Simulation summary

Task: estimate the HSE06 result for GaZn3Au4Ba2 in P-4m2, #115.
Answer: density of states within about 0.4 eV of the Fermi level 0.397 states/eV per atom

Q: What does PBEsol give for the Sn2Cu4Sr(101) surface in I4/mcm, #140 (11.2-Å-thick slab)?
A: The density of states within about 0.2 eV of the Fermi level is 0.383 states/eV per atom.